DFT results

According to DFT (r2SCAN), a (010) slab of Sc6PAs5 [C2/m] (5.7 Å thick film) has a computed bandgap energy of 0.00 eV.